Computed values

[r²SCAN] Sc3Zr3TaN8 (space group R-3m) (remark: metallic, and in good metals electrons carry most of the heat): bulk over shear modulus = 1.36, longitudinal sound speed = 8.20 km/s, transverse sound speed = 5.00 km/s, mean sound speed = 5.52 km/s, Debye temperature = 713 K, minimum lattice thermal conductivity = 1.9 W/(m K)
[r2SCAN+rVV10] Ag2InGaSe4 (space group I-4): bulk over shear modulus = 4.19, longitudinal sound speed = 3.60 km/s, transverse sound speed = 1.53 km/s, mean sound speed = 1.73 km/s, Debye temperature = 174 K, minimum lattice thermal conductivity = 0.42 W/(m K)
[r²SCAN] La3NiGa (space group C2/m) (remark: metallic, and in good metals electrons carry most of the heat): bulk over shear modulus = 3.45, longitudinal sound speed = 3.01 km/s, transverse sound speed = 1.38 km/s, mean sound speed = 1.55 km/s, Debye temperature = 155 K, minimum lattice thermal conductivity = 0.36 W/(m K)
[r²SCAN] Ca2YGa4 (space group Immm) (remark: metallic, and in good metals electrons carry most of the heat): bulk over shear modulus = 1.36, longitudinal sound speed = 4.82 km/s, transverse sound speed = 2.94 km/s, mean sound speed = 3.24 km/s, Debye temperature = 336 K, minimum lattice thermal conductivity = 0.72 W/(m K)
[r²SCAN] Sc4Rh3Al (space group P4/mmm) (remark: metallic, and in good metals electrons carry most of the heat): bulk over shear modulus = 2.70, longitudinal sound speed = 5.53 km/s, transverse sound speed = 2.75 km/s, mean sound speed = 3.09 km/s, Debye temperature = 356 K, minimum lattice thermal conductivity = 0.92 W/(m K)
[r²SCAN] LaAl2B28 (space group P1): bulk over shear modulus = 0.95, longitudinal sound speed = 12.0 km/s, transverse sound speed = 7.95 km/s, mean sound speed = 8.70 km/s, Debye temperature = 1286 K, minimum lattice thermal conductivity = 3.8 W/(m K)
[r²SCAN] Ta4BS5 (space group C2/m) (remark: metallic, and in good metals electrons carry most of the heat): bulk over shear modulus = 1.42, longitudinal sound speed = 4.62 km/s, transverse sound speed = 2.78 km/s, mean sound speed = 3.08 km/s, Debye temperature = 352 K, minimum lattice thermal conductivity = 0.84 W/(m K)
[r²SCAN] Pb(SCN)Cl (space group Pnma): bulk over shear modulus = 2.14, longitudinal sound speed = 3.27 km/s, transverse sound speed = 1.76 km/s, mean sound speed = 1.96 km/s, Debye temperature = 211 K, minimum lattice thermal conductivity = 0.49 W/(m K)
[r²SCAN] Sc2Ni3IrGe4 (space group P-4m2) (remark: metallic, and in good metals electrons carry most of the heat): bulk over shear modulus = 2.93, longitudinal sound speed = 5.21 km/s, transverse sound speed = 2.52 km/s, mean sound speed = 2.83 km/s, Debye temperature = 341 K, minimum lattice thermal conductivity = 0.93 W/(m K)
[r2SCAN+rVV10] C2H9NO6P2 (space group P-1): bulk over shear modulus = 2.50, longitudinal sound speed = 4.58 km/s, transverse sound speed = 2.34 km/s, mean sound speed = 2.62 km/s, Debye temperature = 379 K, minimum lattice thermal conductivity = 1.2 W/(m K)
[r²SCAN] BiInO3 (space group R3c): bulk over shear modulus = 2.80, longitudinal sound speed = 3.91 km/s, transverse sound speed = 1.92 km/s, mean sound speed = 2.16 km/s, Debye temperature = 264 K, minimum lattice thermal conductivity = 0.73 W/(m K)
[r²SCAN] Ca2IrPd3Si4 (space group P-4m2) (remark: metallic, and in good metals electrons carry most of the heat): bulk over shear modulus = 2.42, longitudinal sound speed = 5.31 km/s, transverse sound speed = 2.74 km/s, mean sound speed = 3.07 km/s, Debye temperature = 355 K, minimum lattice thermal conductivity = 0.90 W/(m K)
[r²SCAN] SrNi4In (space group F-43m) (remark: metallic, and in good metals electrons carry most of the heat): bulk over shear modulus = 2.76, longitudinal sound speed = 4.57 km/s, transverse sound speed = 2.26 km/s, mean sound speed = 2.54 km/s, Debye temperature = 306 K, minimum lattice thermal conductivity = 0.83 W/(m K)
[r²SCAN] SrVO2(PO4) (space group P21/c): bulk over shear modulus = 2.18, longitudinal sound speed = 5.92 km/s, transverse sound speed = 3.16 km/s, mean sound speed = 3.53 km/s, Debye temperature = 450 K, minimum lattice thermal conductivity = 1.3 W/(m K)
[r²SCAN] La2PdCuAs2O2 (space group P-4m2) (remark: metallic, and in good metals electrons carry most of the heat): bulk over shear modulus = 2.29, longitudinal sound speed = 4.42 km/s, transverse sound speed = 2.32 km/s, mean sound speed = 2.60 km/s, Debye temperature = 293 K, minimum lattice thermal conductivity = 0.73 W/(m K)
[r²SCAN] Y3Mg2 (space group P4/mmm) (remark: metallic, and in good metals electrons carry most of the heat): bulk over shear modulus = 1.79, longitudinal sound speed = 4.54 km/s, transverse sound speed = 2.57 km/s, mean sound speed = 2.86 km/s, Debye temperature = 277 K, minimum lattice thermal conductivity = 0.57 W/(m K)
[r²SCAN] YAg(SO4)2 (space group P21/m): bulk over shear modulus = 3.29, longitudinal sound speed = 4.04 km/s, transverse sound speed = 1.88 km/s, mean sound speed = 2.12 km/s, Debye temperature = 266 K, minimum lattice thermal conductivity = 0.77 W/(m K)
[r²SCAN] ScRh2In (space group Fm-3m) (remark: metallic, and in good metals electrons carry most of the heat): bulk over shear modulus = 2.05, longitudinal sound speed = 5.43 km/s, transverse sound speed = 2.95 km/s, mean sound speed = 3.29 km/s, Debye temperature = 386 K, minimum lattice thermal conductivity = 0.98 W/(m K)
[r2SCAN+rVV10] C6H6BBrO2 (space group P-1): bulk over shear modulus = 2.15, longitudinal sound speed = 3.39 km/s, transverse sound speed = 1.81 km/s, mean sound speed = 2.02 km/s, Debye temperature = 272 K, minimum lattice thermal conductivity = 0.79 W/(m K)
[r²SCAN] MgPd2Al2 (space group P4/mbm) (remark: metallic, and in good metals electrons carry most of the heat): bulk over shear modulus = 2.34, longitudinal sound speed = 5.72 km/s, transverse sound speed = 2.99 km/s, mean sound speed = 3.34 km/s, Debye temperature = 397 K, minimum lattice thermal conductivity = 1.0 W/(m K)
[r²SCAN] Sr2Pt (space group Fm-3m) (remark: metallic, and in good metals electrons carry most of the heat): bulk over shear modulus = 2.59, longitudinal sound speed = 3.04 km/s, transverse sound speed = 1.54 km/s, mean sound speed = 1.72 km/s, Debye temperature = 160 K, minimum lattice thermal conductivity = 0.33 W/(m K)
[r²SCAN] NaBa4CuO4(CO3)2 (space group I-42m): bulk over shear modulus = 2.19, longitudinal sound speed = 4.87 km/s, transverse sound speed = 2.59 km/s, mean sound speed = 2.90 km/s, Debye temperature = 353 K, minimum lattice thermal conductivity = 0.94 W/(m K)
[r²SCAN] Rh2AuSi (space group P4/mmm) (remark: metallic, and in good metals electrons carry most of the heat): bulk over shear modulus = 3.04, longitudinal sound speed = 4.87 km/s, transverse sound speed = 2.33 km/s, mean sound speed = 2.62 km/s, Debye temperature = 323 K, minimum lattice thermal conductivity = 0.91 W/(m K)
[r²SCAN] Ti3CoRh2 (space group P4/mmm) (remark: metallic, and in good metals electrons carry most of the heat): bulk over shear modulus = 3.77, longitudinal sound speed = 5.72 km/s, transverse sound speed = 2.53 km/s, mean sound speed = 2.86 km/s, Debye temperature = 350 K, minimum lattice thermal conductivity = 1.0 W/(m K)
[r²SCAN] La9In3C2 (space group P-3m1) (remark: metallic, and in good metals electrons carry most of the heat): bulk over shear modulus = 1.42, longitudinal sound speed = 3.67 km/s, transverse sound speed = 2.21 km/s, mean sound speed = 2.44 km/s, Debye temperature = 234 K, minimum lattice thermal conductivity = 0.47 W/(m K)
[r2SCAN+U] double perovskite La2CoFeO6 (space group R-3): bulk over shear modulus = 2.17, longitudinal sound speed = 6.42 km/s, transverse sound speed = 3.43 km/s, mean sound speed = 3.83 km/s, Debye temperature = 504 K, minimum lattice thermal conductivity = 1.4 W/(m K)
[r²SCAN] La2MoO4(SeO3)2 (space group P-1): bulk over shear modulus = 1.97, longitudinal sound speed = 4.62 km/s, transverse sound speed = 2.54 km/s, mean sound speed = 2.83 km/s, Debye temperature = 340 K, minimum lattice thermal conductivity = 0.88 W/(m K)
[r²SCAN] CaLaCo4Ge4 (space group P4/mmm) (remark: metallic, and in good metals electrons carry most of the heat): bulk over shear modulus = 1.59, longitudinal sound speed = 5.03 km/s, transverse sound speed = 2.94 km/s, mean sound speed = 3.26 km/s, Debye temperature = 379 K, minimum lattice thermal conductivity = 0.92 W/(m K)
[r²SCAN] Ho6Zn23 (space group Fm-3m) (remark: metallic, and in good metals electrons carry most of the heat): bulk over shear modulus = 1.77, longitudinal sound speed = 4.25 km/s, transverse sound speed = 2.42 km/s, mean sound speed = 2.69 km/s, Debye temperature = 312 K, minimum lattice thermal conductivity = 0.77 W/(m K)
[r²SCAN] Sc4As2PSe (space group P2/m) (remark: metallic, and in good metals electrons carry most of the heat): bulk over shear modulus = 1.44, longitudinal sound speed = 6.31 km/s, transverse sound speed = 3.79 km/s, mean sound speed = 4.19 km/s, Debye temperature = 459 K, minimum lattice thermal conductivity = 1.0 W/(m K)
[r2SCAN+U] Ca8Fe5Al3O20 (space group P1): bulk over shear modulus = 2.01, longitudinal sound speed = 7.84 km/s, transverse sound speed = 4.29 km/s, mean sound speed = 4.79 km/s, Debye temperature = 625 K, minimum lattice thermal conductivity = 1.8 W/(m K)
[r²SCAN] Pd2AgZn3 (space group P4/mmm) (remark: metallic, and in good metals electrons carry most of the heat): bulk over shear modulus = 3.99, longitudinal sound speed = 4.26 km/s, transverse sound speed = 1.85 km/s, mean sound speed = 2.09 km/s, Debye temperature = 255 K, minimum lattice thermal conductivity = 0.75 W/(m K)